Simulation summary

[rSCAN] Hg4CdSe2Te3 (R3m) (remark: doubtful: it includes the strain energy of another functional's geometry): enthalpy of formation = -0.29 eV atom⁻¹
[LDA] W3SeS (Cmcm) (remark: doubtful: it includes the strain energy of another functional's geometry): enthalpy of formation = -0.05 eV atom⁻¹
[MACE-MPA-0 (machine-learned potential)] rhombohedral As4Ga7P3 (R3m, rhombohedral): enthalpy of formation = -0.38 eV atom⁻¹
[r2SCAN] rhombohedral Ca4GePt4Si3 (R3, rhombohedral): enthalpy of formation = -1.04 eV atom⁻¹